Computed values

Compound & Space group & System & Functional & Remark & Surface energy [J/m²] \\
\hline
ordered Cd0.25Zn0.75Te & P-43m & (210) face & r2SCAN+rVV10 & - & 0.51 \\
TaTeS & P21/m & (001) face & vdW-DF3-opt2 & - & 0.25 \\
Ag8Ga7AlSe8S8 & P1 & (2-10) face & r2SCAN & - & 0.41 \\
ThNi5Si3 & Pnma & (201) surface, no spin & r2SCAN & - & 1.96 \\
nickel orthotitanate & Fd-3m & (110) face & r2SCAN & - & 1.53 \\
La2AgN & Cmcm & (001) face & r2SCAN & - & 0.80 \\
Hf4GaP & P4/mcc & (332) face & r2SCAN+rVV10 & - & 2.36 \\
Ce3Rh4 & R-3 & (3-1-21) face & r2SCAN & - & 1.23 \\
Sc2N & Fd-3m & (111) face & r2SCAN & - & 1.82 \\
GaSiTe & R-3m & (0001) surface & r2SCAN+rVV10 & - & 0.13 \\
Ta4FeCu & P4/mcc & (101) face & r2SCAN & - & 2.79 \\
Ta3Sn & Pm-3n & (210) surface & r2SCAN+rVV10 & - & 2.54 \\
lead metastannate & I4/m & (110) face & r2SCAN & - & 0.30 \\
HfTi4N4 & I4/m & (310) surface & r2SCAN+rVV10 & - & 1.89 \\
C2H4O2SeS & Pc & (101) face & r2SCAN+rVV10 & - & 0.18 \\
LiGeSbTe3 & P3m1 & (0001) face & r2SCAN & - & 0.28 \\
rubidium tetraselenotungstate & Pnma & (102) face & r2SCAN+rVV10 & - & 0.24 \\
double perovskite barium nickel tungstate & - & (110) face & r2SCAN+U & - & 1.08 \\
Sb7(AsF6)F34 & P-1 & (001) surface & r2SCAN+rVV10 & - & 0.14 \\
Ca8Ta11SbO38 & P2 & (010) face & r2SCAN & - & 1.07 \\
Zr2GeN & P63/mmc & (10-10) face & r2SCAN & - & 1.41 \\
Ag3SbS4 & Pmn21 & (110) face & r2SCAN & perhaps lowered by a distortion & 0.16 \\
Ce2FeRu3 & R-3m & (21-31) surface & r2SCAN+rVV10 & - & 1.92 \\
Sc3SeS3 & I4132 & (100) surface & r2SCAN & - & 0.56 \\